First-principles data

Q: What does DFT-r2SCAN give for a Si–vacancy defect pair (SiIn–VIn) in CuAu-type In0.5Ga0.5As (In and Ga in alternate (001) planes (the real alloy is mostly random), charge -2, atom: Si with 4 As at 2.39 to 2.43 Å, part of the defect)?
A: The net Bader charge on Si in the ground state is 1.01 e.

Q: What does r2SCAN on HSE06 geometries give for a C–S defect pair (CSi–SO) in low quartz (SiO2) (charge -1, spin 1/2, about C1 symmetry, nucleus: Si with 4 O at 1.60 to 1.62 Å, 2.71 Å from the atom with the most spin) (remark: a lower, rearranged state exists; the isotropic part lacks core polarization)?
A: The isotropic ²⁹Si hyperfine parameter A_iso is -8.52 MHz and the axial spin-dipolar term b of the ²⁹Si A-tensor (A∥ = a_iso + 2b) is -1.92 MHz.

Q: What does transition-state theory with Eckart tunneling on PW6B95-D3(BJ)//ωB97X-D3(BJ) give for the protonolysis reaction GeH3OH(g) + H2O(g) → GeH2(OH)2(g) + H2(g) (remark: the same calculation in ωB97M-V missed its lab check on rates)?
A: The log₁₀[k∞(100 °C)/(cm³ molec⁻¹ s⁻¹)] is -35.6, the log₁₀[k∞(200 °C)/(cm³ molec⁻¹ s⁻¹)] is -31.0, the log₁₀[k∞(300 °C)/(cm³ molec⁻¹ s⁻¹)] is -27.9 and the log₁₀[k∞(400 °C)/(cm³ molec⁻¹ s⁻¹)] is -25.7.

Q: What does DFT-r2SCAN give for missing O atom with N added, near the boundary of amorphous HfO2 on amorphous In3GaZn2O8 (depth in a-In3GaZn2O8 = 6.4 Å, relative to interface 1) (remark: one site in one model; a metastable level in HSE06; the glass itself may hold the carrier; the defect moves or rebonds away from this site; includes a wider rearrangement of the stack; its depth differs with its charge; the same calculation in HSE06 missed its lab check)?
A: The trap energy ET − EV for the +4/+3 transition, with respect to the a-In3GaZn2O8 valence band is 0.48 eV.

Q: What does ωB97M-V/SMD//B3LYP-D4 with no outer waters give for [Au(H2O)4]³⁺(aq) + C10H12N2O8⁴⁻(aq) ⇌ [Au(C10H13N2O8)(OH)]⁻(aq) + 3 H2O (ligand, in any protonation state: ethylenediaminetetraacetate) (remark: this method missed its lab check; the method's mean absolute error on like measurements is 9.3 log units)?
A: The base-10 logarithm of the binding constant K at 25 °C is 82.0 and the ΔrG⦵(25 °C) is -468.0 kJ/mol.

Q: What does PBEsol ΔSCF on r2SCAN+rVV10 geometries give for a C atom (bonded to 3 H and N; the higher in binding energy of 2 such) of intact adsorbed 1,3-dimethylimidazol-2-ylidene on (-111)-oriented monoclinic ZrO2 after surface hydroxylation (4.5 × 10¹⁴ OH/cm² in bridging sites) (coverage = 0.75/nm2) (remark: its lab check passed, but had no case like this; a bond of the surface opens)?
A: The BE(C 1s) relative to E_vac of the surface prior to adsorption (single-line experimental calibration) is 291.35 eV.

Task: estimate the r2SCAN-D4//ωB97X-D3(BJ) result for the homogeneous gas-phase abstraction Al(CH3CH(CH3)O)(CH3)2 + CF3 ⟶ Al(CH3CH(CH2)O)(CH3)2 + CHF3.
Answer: ΔrH(298 K) -12.0 kJ/mol

Q: What does rev-vdW-DF2//r2SCAN+rVV10 give for GaMe3 adsorbed on bare amorphous HfO2 (non-dissociative adsorption, θ = 0.84 nm⁻²) (remark: not checked against measurements; one small patch, and a learned potential made the glass)?
A: The adsorption energy, defined as E(adsorbate/surface) − E(surface) − E(free adsorbate) is -1.45 eV.

Q: What does LAK ΔSCF on r2SCAN geometries give for an O atom (neighbours Ga at 1.84 Å (which has 3 O), Ga at 1.90 Å (4 O), Zn at 1.96 Å (4 O); 2.84 Å from the defect) at an O vacancy holding one H (charge +1; as H on metal; the missing O was bonded to 1 Ga and 3 Zn; nearest metals Ga at 1.9 Å, Zn at 2.1 Å, Zn at 2.7 Å, Ga at 2.8 Å and Zn at 3.1 Å) in a-GaZnO (Ga:Zn = 1:1) (remark: not checked against measurements; a learned potential made the glass; without the cell's charged background, about 0.2 eV higher per unit of positive charge)?
A: The XPS chemical shift ΔEb of the O 1s level relative to its mean in the defect-free film is 0.20 eV.

Q: What does r2SCAN+rVV10 give for the reaction Si-CH3 + HBr → Si-Br + CH4 of one molecule with one Si-CH3 bond in hydrogenated amorphous silicon carbide (SiC:H) with 42% H (modelled as Si40C44H60) (at one 1.89 Å bond picked as typical, with the attacked Si bonded to 3 C and 1 Si, and the leaving C to 3 H and 1 Si at angles of 107°, 107° and 119° to the bond) (remark: not checked against measurements; the glass is a bond-switching model)?
A: The energy of the molecular precursor state relative to the gas-phase molecule plus the empty glass is -0.56 eV.

Task: estimate the rev-vdW-DF2 result for the reaction Ir(hfac)(CO)* → Ir(CO)* + hfac* on Ir(100) (hfac: hexafluoroacetylacetonate) (remark: this method puts whole depositions too far uphill; a bond is so stretched that an adsorbate may be little more than its pieces).
Answer: energy of reaction with all species adsorbed separately -0.08 eV

Q: What does r2SCAN+rVV10 give for a shorted thin-film capacitor of wurtzite-structured AlN(0001) with O-terminated RuO2(101) as top and bottom electrodes (8 cation planes thick, rutile RuO2 strained to fit the film, single domain, polarized from bottom to top, with one N moved from the film's outermost layer into the electrode at the bottom interface, one per 50 Å², neutral cell, planes counted from the interface that the polarization points away from) (remark: not checked against measurements; an electrode reconstructed; the vacancy moved or changed its form; the defect may be spread over several sites)?
A: The defect-induced band shift in cation layer 1 with respect to the Fermi level is 0.41 eV, the defect-induced band shift in cation layer 2 with respect to the Fermi level is 0.36 eV, the defect-induced band shift in cation layer 3 with respect to the Fermi level is 0.30 eV, the defect-induced band shift in cation layer 4 with respect to the Fermi level is 0.24 eV, the defect-induced band shift in cation layer 5 with respect to the Fermi level is 0.18 eV and the defect-induced band shift in cation layer 6 with respect to the Fermi level is 0.12 eV.